Task: estimate the r²SCAN+rVV10 result for a Cl atom (bonded to Hf of the surface; accepting an H bond from O; Cl-surface Hf 2.60 Å) of reacted Si2Cl6 (split into Cl4Si2 (on O) and 2 × Cl (on Hf)) on HfO2(-111) (monoclinic, hydroxylated, 2.3 terminal OH + 2.3 bridging OH + 2.3 H2O per nm²) (surface coverage 0.76 nm⁻²) (remark: other products may be lower).
Answer: hydrogen-bond length from H to its acceptor (accepted from O) 2.18 Å and height above the adsorbate-free surface's top heavy atom 0.7 Å